First-principles data

At the SevenNet-l3i5 (machine-learned potential) level, the (11-20) surface of LaLuO3 (P3m1) (5.6 Å film) shows a surface energy of 1.03 J/m2. At the DFT-PBEsol level, the (001) surface of FeNi2 (P2/m) (6.0 Å film) shows a surface energy of 2.47 J/m2. At the DFT-PBE level, CaCuAlSb2 (11-20) (P3m1) (8.8 Å thick) (remark: doubtful: it includes the strain energy of another functional's geometry) shows a surface energy of 0.47 J/m2. According to DFT-PBE, CuSn4 (110) (Ccce) (5.6 Å thick) (remark: doubtful: it includes the strain energy of another functional's geometry) has a surface energy of 0.31 J/m2. At the BLYP level, scheelite zirconium germanate (001) (5.3 Å thick) (remark: doubtful: it includes the strain energy of another functional's geometry) shows a surface energy of 0.52 J/m2. According to DFT (LDA), rock salt lithium iodide (001) (11.8 Å thick) (remark: doubtful: it includes the strain energy of another functional's geometry) has a surface energy of 0.18 J/m2. According to DFT-PBE, the (001) surface of Hf2NbN3 (Immm) (19.0 Å film) (remark: doubtful: it includes the strain energy of another functional's geometry) has a surface energy of 2.72 J/m2. At the PBE+D4 level, the (100) surface of HInO2 (Pmn21) (16.7 Å film) (remark: doubtful: it includes the strain energy of another functional's geometry) shows a surface energy of 1.36 J/m2.